Computed values

When NbVMoSi2 [Cmmm] is calculated with LAK (remark: doubtful: it includes the strain energy of another functional's geometry), the energy of mixing ΔE_mix (reference states: Nb2MoSi2 and V2MoSi2, both in space group P4/mbm) is 22.22 meV/atom.